First-principles data

Formula	Space group	Case	Functional	Remark	Result
In2(CN2)3	R-3c	V_In defect	r²SCAN with HSE06 band edges	-	no. of unpaired electrons for defect charge -2 1; no. of unpaired electrons for defect charge -3 0.00
NaPr(SeO4)2	P-1	F_O defect, site 2i at 0.44 0.41 0.18	r²SCAN with HSE06 band edges	-	no. of unpaired electrons for defect charge +1 0.00; no. of unpaired electrons for defect charge 0 1; no. of unpaired electrons for defect charge -1 0.00
SrCa3Ge2	Pmc21	interstitial Ge	r²SCAN with HSE06 band edges	further charges may be stable	no. of unpaired electrons for defect charge +2 0.00; no. of unpaired electrons for defect charge +1 1; no. of unpaired electrons for defect charge 0 0.00; no. of unpaired electrons for defect charge -2 0.00
antifluorite K2PtCl6	Fm-3m	interstitial Pt	r²SCAN+rVV10 with HSE06 band edges	further charges may be stable	no. of unpaired electrons for defect charge +4 0.00; no. of unpaired electrons for defect charge +2 0.00; no. of unpaired electrons for defect charge +1 1; no. of unpaired electrons for defect charge 0 0.00; no. of unpaired electrons for defect charge -1 1
BiInO3	Pna21	N on O's site, site 4a at 0.05 0.61 0.46	r²SCAN with HSE06 band edges	further charges may be stable	no. of unpaired electrons for defect charge +1 0.00; no. of unpaired electrons for defect charge 0 1; no. of unpaired electrons for defect charge -1 0.00
Li4Ca2MgSi2N6	C2/m	Zn on Li's site	r²SCAN with HSE06 band edges	-	no. of unpaired electrons for defect charge +1 0.00; no. of unpaired electrons for defect charge 0 1; no. of unpaired electrons for defect charge -1 0.00
sinoite (Si2ON2)	-	Zn_Si defect	r²SCAN with HSE06 band edges	-	no. of unpaired electrons for defect charge -1 1; no. of unpaired electrons for defect charge -2 0.00
SrSF	Cmce	V_F defect	r²SCAN with HSE06 band edges	-	no. of unpaired electrons for defect charge +1 0.00; no. of unpaired electrons for defect charge -1 0.00; no. of unpaired electrons for defect charge -2 1; no. of unpaired electrons for defect charge -3 0.00
MgO2	Pa-3	V_Mg defect	r²SCAN with HSE06 band edges	further charges may be stable	no. of unpaired electrons for defect charge +1 3; no. of unpaired electrons for defect charge 0 2; no. of unpaired electrons for defect charge -1 1; no. of unpaired electrons for defect charge -2 0.00
burpalite (Na2CaZrSi2O7F2)	-	S_F defect, site 4e at 0.37 0.13 0.99	r²SCAN with HSE06 band edges	further charges may be stable	no. of unpaired electrons for defect charge +3 0.00; no. of unpaired electrons for defect charge +1 0.00; no. of unpaired electrons for defect charge 0 1; no. of unpaired electrons for defect charge -1 0.00
Fr3Lu(PO4)2	P-3m1	V_O defect, site 2d at 1/3 2/3 0.87	r²SCAN with HSE06 band edges	further charges may be stable	no. of unpaired electrons for defect charge +2 0.00; no. of unpaired electrons for defect charge +1 1; no. of unpaired electrons for defect charge 0 0.00
α-BiTaO4	-	Bi_i defect	r²SCAN with HSE06 band edges	further charges may be stable	no. of unpaired electrons for defect charge +5 0.00; no. of unpaired electrons for defect charge +4 1; no. of unpaired electrons for defect charge +3 0.00; no. of unpaired electrons for defect charge +1 0.00